We ran r2SCAN on an O atom (bonded to 2 In and 2 Zn; to 2 In and 1 Zn without the defect; 2.55 Å from the defect) at an O vacancy holding two H (charge 0; as two H on metals; the missing O was bonded to 1 Ga and 3 Zn; nearest metals Zn at 1.7 Å, Zn at 1.9 Å, Zn at 2.5 Å, Ga at 3.1 Å and In at 3.4 Å) in amorphous form of InGaZnO4 (remark: such values missed their lab check; a learned potential made the glass) and found that its ¹⁷O quadrupolar coupling constant C_Q is -3.80 MHz and its electric-field-gradient (EFG) asymmetry η is 0.51.